First-principles data

## Tl2AgNp2Se6 (P-1)
r2SCAN+rVV10 results
average Bader charge of Tl: 0.59 e
average Bader charge of Ag: 0.44 e
average Bader charge of Np: 1.88 e
average Bader charge of Se: -0.90 e

## ZrAs₂ (Pnma)
r²SCAN results
C11: 212 GPa
C12: 75.7 GPa
C13: 63.6 GPa
C22: 205 GPa
C23: 66.5 GPa
C33: 226 GPa